First-principles data

When CsCl-type AuTm is calculated with PBEsol, the E_form is -0.91 eV/atom. When K4MnAsCl3 (P4/nmm) is calculated with PBE, the E_form is -1.45 eV/atom. When CaCu3Al4O12 (Im-3) is calculated with r2SCAN, the maximum local magnetic moment is 0.08 μ_B, the saturation magnetisation μ_0M_s is 0.06 T, the absolute value of the spin polarization at E_F is 83 % and the energy change from FM to the most stable non-FM ordering is 5 meV per magnetic atom. When BiAu₂Cs (P4/nmm) is calculated with r²SCAN+rVV10, the E_form is -0.20 eV/atom. We ran r2SCAN on GdRb₃O₃ (P2₁3) (remark: the magnetic order is undecided) and found that its magnetic moment per atom is 1.00 μB/atom. When InCa₃As₃ (Pnma) is calculated with HSE06, the calculated lowest direct bandgap is 1.37 eV. We ran PBEsol+DMFT at 600 K, paramagnetic on TcMnI₆ (R3) (double counting: following, kelvin: 600) and found that its paramagnetic bandgap E_g calculated with DMFT is 1.6 eV, its maximum persistent local magnetic moment along one axis in the paramagnetic state (DMFT) is 4.8 μ_B and its largest DMFT instantaneous local moment m_inst along the spin quantisation axis is 4.82 μ_B. When CaLiN (Cmcm) is calculated with r2SCAN, the mean atomic volume is 15.1 Å3/atom. We ran HSE06 on SrAl₂O₇B₂ (R32) and found that its calculated VBM–CBM gap is 6.39 eV. We ran r2SCAN on BeBaSi (P6₃/mmc) and found that its bulk modulus B_0 is 50 GPa. When RbCd3RhO5 (P2/m) is calculated with HSE06, the calculated lowest direct bandgap is 1.22 eV. We ran r2SCAN on CeLi₈C (C2/m) and found that its mean atomic volume is 20.6 Å3/atom.